Simulation summary

CaSbAs in Cmcm, no. 63 by r²SCAN+rVV10 => mass per unit volume 5.14 g cm⁻³
Ba$_{2}$Si$_{3}$ in Cmcm, no. 63 by r²SCAN => mass per unit volume 4.33 g cm⁻³
LaCo$_{2}$Ge$_{2}$ in P4/nmm, no. 129 by r²SCAN => mass per unit volume 7.80 g cm⁻³
SrRuF5 in C2/c by r²SCAN => mass per unit volume 4.04 g cm⁻³
Sr$_{8}$Ga$_{2}$O in C2/m, no. 12 by r²SCAN+rVV10 => mass per unit volume 3.32 g cm⁻³
Sc12Pt6Bi in Im-3 by r²SCAN => mass per unit volume 7.80 g cm⁻³
moschelite (HgI) in I4/mmm by r²SCAN+rVV10 => mass per unit volume 7.74 g cm⁻³ [measured: density 7.7 g/cm³ (tetragonal, 298 K)]
SrCuScSeS2 in Cmcm by r²SCAN (remark: elastically unstable) => mass per unit volume 4.41 g cm⁻³